Calculated properties

Calculations on CePO4 in P21/c with r²SCAN+U yield a local spin moment on Ce of 0.95 μB.
Calculations on CeNi2Al3 in P6/mmm with DFT-PBE yield a local spin moment on Ce of 0.00 μB.